clean monoclinic HfO2(001) slab, surface Hf atom (bonded to 4 O, and to O of the adsorbate; 0.7 Å below the adsorbate-free surface's top heavy atom) beside intact adsorbed AlMe2(OiPr), coverage 0.95 per nm²
functional: r²SCAN+rVV10
remark: the surface is metastable, as it has a lower form; at best metastable, as a reacted form is lower; a bond of the surface opens
d_min(Hf–O): 1.91 angstrom
largest bond length d(Hf–O): 2.24 angstrom
bond length between surface Hf and adsorbate O: 2.08 angstrom